Computed values

| formula | space group | system | functional | remark | result |
|---|---|---|---|---|---|
| the transition state of the gas-phase silylation RhCl(CO)2 + SiH2Cl2 → Rh(SiHCl2)(CO)2 + HCl | - | singlet path, step 2 of 2 | ωB97X-D3(BJ) | - | rhodium–chlorine distance for the bond that the reaction cleaves 2.41 Å; Rh-Cl MBO (bond broken on reaction) 0.54; hydrogen–silicon distance for the bond that the reaction cleaves 2.72 Å; H-Si MBO (bond broken on reaction) 0.00; Rh-Si bond distance (bond that forms during the reaction) 2.32 Å; Mayer bond order of the Rh–Si bond formed in the reaction 0.85 |
| 2×1-reconstructed clean Si(001) | - | reaction SiHCl3(g) → SiCl3* + H* (dissociative adsorption) at neighbouring atoms of two dimers in one row (bare Si and bare Si), 2.36 nm² cell | transition-state theory on HSE06-D3(BJ)//r2SCAN+rVV10 | r2SCAN+rVV10 missed its lab check on barriers; the path was followed in a higher electronic state | lg(r/s⁻¹) per free surface site, gas → TS, 1 Torr, 400 °C 3.5; lg(r/s⁻¹) per free surface site, gas → TS, 1 Torr, 600 °C 3.1; lg(r/s⁻¹) per free surface site, gas → TS, 1 Torr, 800 °C 2.9; lg(r/s⁻¹) per free surface site, gas → TS, 1 Torr, 1000 °C 2.8; common logarithm of the rate constant in s⁻¹ for the adsorbed reactant to cross the barrier at 400 °C 10.9; common logarithm of the rate constant in s⁻¹ for the adsorbed reactant to cross the barrier at 600 °C 11.2 |
| the reaction H2* → 2 H* on Al/Ir-terminated IrAl(110) | - | - | harmonic transition-state theory on RPBE//rev-vdW-DF2 | it probably has a faster way to split; the saddle is mainly another motion than the bond's breaking | log10 k_fwd (s⁻¹) at 200 °C 9.1; log10 k_fwd (s⁻¹) at 300 °C 9.5; log10 k_fwd (s⁻¹) at 400 °C 9.8; log₁₀(k_−1/s⁻¹), reverse step, per site with θ = 1 for each reacting adsorbate, T = 300 °C 2.6; reactive sticking coefficient at 300 °C (log10) -2.5 |
| model SiOCH: methylated a-SiO2, 2.8 Si-CH3 nm⁻², 1.4 OH nm⁻² | - | reaction C2H3O2* + NH3 → AcOH + NH2* at a full inhibitor layer of acetic acid (bound by AcOH + OH* → C2H3O2* + H2O; 0.7 per nm²), 1.45 nm² cell | ωB97M-V//r2SCAN+rVV10 | r2SCAN+rVV10 missed its lab check on layers' densities and losses; one patch of a glass that a learned potential made; the slab may have a lower form | E_TS − E_IS, with the adsorbed state as initial state (IS) 0.75 eV; ΔE_TS (vs. separated reactants) 0.44 eV; reaction energy before product desorption, relative to the separated reactants -0.11 eV; reaction energy including product desorption, relative to the separated reactants 0.45 eV; by-product desorption energy 0.56 eV |
| titanium mononitride | Fm-3m, No. 225 | cobalt impurity atoms dissolved, rich limits set by the pure elements or spontaneous vacancies, ignoring other compounds | r²SCAN | this method missed its lab check | Q (V_Ti mechanism, equilibrium, Ti-rich, from the most stable site) 5.31 eV; Q (V_N mechanism, equilibrium, Ti-rich, from the most stable site) 2.94 eV; Q (V_Ti mechanism, equilibrium, N-rich, from the most stable site) 3.10 eV; Q (V_N mechanism, equilibrium, N-rich, from the most stable site) 9.58 eV |
| the aqueous cleavage of the Si-N bond of Si(NH2)2F-NHSiH3 (a cluster model of silicon nitride) by water | - | 1 further explicit water, in pure water, associative path | ωB97M-V/SMD//B3LYP-D4 | this method missed its lab check | ΔE_elec of the adduct intermediate Int3 vs. separated reactants -36.9 kJ mol⁻¹; ΔE_el(separated reactants → TS4, Si–N scission) -21.4 kJ mol⁻¹; electronic energy of the product complex relative to the isolated reactants -112.8 kJ mol⁻¹ |
| gaseous TiBr3⁻ | - | triplet, anion of: titanium tribromide | ωB97X-D3(BJ) | - | zero-point vibrational energy 0.061 eV |
| O vacancy with added 2 F near the interface of HfO2 on Si(001) | - | 0.3 Å into the amorphous HfO2 from interface 1, the upper (001) face of Si against HfO2 | HSE | one site in one model; the defect moves or rebonds away from this site; a nearby site is lower; not checked against measurements | binding energy (positive if bound) relative to 2 separate atoms of interstitial F 6.0 Å into the amorphous HfO2 (Fermi level at the VBM of Si) 2.72 eV; binding energy (positive if bound) relative to 2 separate atoms of interstitial F 6.0 Å into the amorphous HfO2 (Fermi level at mid-gap of Si) 1.59 eV; binding energy (positive if bound) relative to 2 separate atoms of interstitial F 6.0 Å into the amorphous HfO2 (Fermi level at the CBM of Si) 0.47 eV |
| gas-phase ion-pair process e⁻ + In(NCO)2 → In(NCO)⁺ + NCO⁻ + e⁻ | - | - | CCSD(T)//ωB97X-D3(BJ) | not checked against measurements | E_th (thermochemical, 0 K) 7.45 eV |
| monoclinic HfO2(010) between TiN(001) electrodes with 3.7 more O per nm² | - | Hf atom (bonded to 6 O at 1.99 to 2.21 Å; bonded to the added O; 3.1 Å into the monoclinic HfO2(010) from the electrode's outer plane) at interstitial O (1.7 Å into the monoclinic HfO2(010) from the electrode's outer plane) in a stack | PBEsol ΔSCF on r2SCAN geometries | atoms' shifts narrowly missed their lab check; one small model of the interface; includes a wider rearrangement of the stack; the shift's zero is unsure by a few tenths of an eV; the frozen core made Hf's shifts 21% too large in test molecules | BE(Hf 4f) − mean BE(Hf 4f in defect-free monoclinic HfO2(010), 3–5.5 Å from the metal) -0.29 eV; Hf 4f ΔBE, initial-state part (ref. mean line 3–5.5 Å from the metal in defect-free m-HfO2(010)) -0.11 eV; final-state (screening) component of the Hf 4f binding-energy shift with respect to the mean peak position 3–5.5 Å from the metal in monoclinic HfO2(010) without the defect -0.18 eV |
| dissociation of [VO(C2HO4)(OH)(H2O)2]⁺ into [VO(C2O4)(OH)(H2O)2] and H⁺ in aqueous solution | - | ligand, in any protonation state: oxalate | ωB97M-V/SMD//B3LYP-D4 with 12 explicit outer waters | this method missed its lab check; the method's mean absolute error on like measurements is 1.6 log units; a species often fell apart among outer waters | acid ionization constant (pK_a) at 25 °C -5.1; standard molar Gibbs energy of reaction at 25 °C -29.3 kJ mol⁻¹ |
| TiN(001)/a-SiO2/TiN(001) MIM stack with an additional O areal density of 1.7 nm⁻² | - | interface 1 | r²SCAN | one small model of the interface; the same calculation in HSE06 failed its lab check on electron barriers | p-type Schottky barrier height (Fermi level to oxide VBM) 3.89 eV |
| carborundum | P6_3mc, No. 186 | 4H polytype, in shear on (10-10) along [-12-10], other stresses relaxed | r²SCAN | - | length of the most stretched Si–C bond at 0% shear strain 1.885 Å; length of the most stretched Si–C bond at 1.4% shear strain 1.890 Å; length of the most stretched Si–C bond at 3.5% shear strain 1.898 Å; length of the most stretched Si–C bond at 7% shear strain 1.912 Å; length of the most stretched Si–C bond at 10.5% shear strain 1.926 Å; length of the most stretched Si–C bond at 14% shear strain 1.940 Å |
| substrate-free Hf0.5Zr0.5O2 film with a thickness of 5 cation layers, cut parallel to the (111) plane of the polar Pca21 crystal | - | polar axis c, Hf and Zr in alternate planes, 1×2 cell, with 3 × (OH⁻ added on the positive face and H⁺ added on the negative face) per 91 Å² cell | LDA on r2SCAN+rVV10 geometries | not checked against measurements; sensitive to the arrangement of H | vacuum level step across the film (positive-polarization side minus negative-polarization side) 0.72 eV |
| MgO(100) (clean surface) | - | N atom (bonded to 2 C and Ti, and to Mg of the surface; N-C 1.46 Å, N-Ti 1.96 Å, N-surface Mg 2.36 Å) of intact adsorbed Ti(NMe2)4, coverage 0.71 per nm² | r2SCAN ΔSCF on r2SCAN+rVV10 geometries | its lab check passed, but had no case like this | N 1s core-level binding energy (CLBE, from the surface's pre-adsorption vacuum level, aligned to one measured peak) 402.80 eV |
| [Cu(C6H5O2)(OH)]⁻(aq) | - | linear, singlet, ligand bound by 1 phenolic O, protonated at phenolic O; ligand, in any protonation state: catecholate | ωB97M-V/SMD//B3LYP-D4 with no outer waters | - | Wiberg bond order from Cu to the ligand's phenolic O 0.25; WBO(Cu–OH) 0.30 |
| metathesis reaction TiBr4 + AlH(CH3)2 → TiHBr3 + Al(CH3)2Br in the gas phase | - | - | collision-limit rate theory on r2SCAN-D4//ωB97X-D3(BJ) | not checked against measurements; no saddle was found, and the real rate may be far lower | log10 of an upper bound on the high-pressure-limit rate coefficient in cm³ molecule⁻¹ s⁻¹ at 100 °C -10.6; log10 of an upper bound on the high-pressure-limit rate coefficient in cm³ molecule⁻¹ s⁻¹ at 200 °C -10.1; log10 of an upper bound on the high-pressure-limit rate coefficient in cm³ molecule⁻¹ s⁻¹ at 300 °C -9.9; log10 of an upper bound on the high-pressure-limit rate coefficient in cm³ molecule⁻¹ s⁻¹ at 400 °C -9.7 |
| gas-phase dissociative electron capture by Co(O2CH)2 to give O2CH and the rearranged Co(O2CH)⁻ anion | - | - | ωB97M-V//ωB97X-D3(BJ) | not checked against measurements | E_th (thermochemical, 0 K) 3.65 eV |
| bare Cu(111) | - | bis(ethylcyclopentadienyl)ruthenium adsorbed on a full inhibitor layer of diethyl sulfide (bound by Et2S → C4H9S* + ½ H2; 2.7 per nm²), less one molecule per cell,, 1.48 nm² cell, gas at 10 Pa | transition-state theory on r2SCAN+rVV10 | not checked against measurements; with estimated vibrations | log10(equilibrium coverage) of the molecularly adsorbed species at 250 °C, as a fraction of sites and with reactions neglected -5.0 |
| aqueous conversion of [Si(C3H3O4)(OH)3] (tetrahedral, singlet, ligand bound by 1 carboxyl O, protonated at carboxyl O) to [Si(C3H2O4)(OH)2] (tetrahedral, singlet, ligand bound by 2 carboxyl O) | - | balanced by liquid water; ligand, in any protonation state: malonate | ωB97M-V/SMD//B3LYP-D4 with no outer waters | not checked against measurements | standard Gibbs free energy change at 25 °C 14.4 kJ mol⁻¹ |
| amorphous Si3N4 with 4.3 NH2 and 4.3 NH per nm², carrying the product of Ru(chd)(CO)3 → Ru(chd)(CO)2* + CO | - | H2 adsorbed, 1.16 nm² cell | r2SCAN+rVV10 | one patch of a glass that a learned potential made; the slab has a lower form | μ_cell(after adsorption) − μ_cell(before adsorption), positive for the positive end outward 0.43 e Å; zero-point energy (ZPE) contribution to the adsorption energy 0.07 eV; entropy change on adsorption (harmonic approximation, 250 °C, 1 bar) -79 J/(mol K) |
| bare ruthenium(0001) | - | reaction [C6H6N]* + Ru(PhEt)(Et-chd) → [C6H6N]Ru(PhEt)* + Et-chd (Ru(PhEt)(Et-chd) = (1-ethyl-1,4-cyclohexadiene)(ethylbenzene)ruthenium) at a full inhibitor layer of aniline (bound by aniline → C6H6N* + ½ H2; 1.9 per nm²), 1.57 nm² cell | rev-vdW-DF2//r2SCAN+rVV10 | not checked against measurements; from a constrained structure, not a true saddle; the true top may be higher | ΔE_TS (vs. separated reactants) 0.76 eV; E_TS − E_IS, with the adsorbed state as initial state (IS) 1.70 eV |
| heavily cadmium-doped InP (F-43m, 1.2×10²¹ dopant atoms/cm³ on 6.25% of the indium sites) | - | periodic array of neutral dopants, at the undoped r2SCAN+rVV10 lattice, no spin-orbit coupling | LAK on r2SCAN geometries | not checked against measurements | rigid-band E_V − E_F of the undoped host at the same hole density 0.258 eV; DOS(E_F) of the pristine host under equivalent rigid-band hole doping 7.5e+21 per eV per cm³ |
| low-density amorphous InGaZnO4 (5.53 g/cm³) | - | Ga atom (bonded to 4 O; 3.74 Å from the defect) at an O vacancy holding one H (charge +1; as H on metal; the missing O was bonded to 1 Ga and 2 Zn; nearest metals Ga at 1.7 Å, Zn at 2.0 Å, Ga at 3.0 Å, Zn at 3.1 Å and Ga at 3.7 Å) | HSE06 on r2SCAN geometries | such values missed their lab check; a learned potential made the glass; the sign means little, as η is near 1 | ⁷¹Ga quadrupole coupling C_Q (eQV_zz/h) -13.1 MHz |